{"formula": "kochkarite (PbBi4Te7)", "xc": "revPBE+D3", "calculated energy gap [eV]": 0.35, "experiment": "band gap 0.2 eV"}
{"formula": "MoReSe4", "case": "atomically thin sheet", "xc": "PBE", "N(E) within ~0.2 eV of EF [states/eV per atom]": 0.482}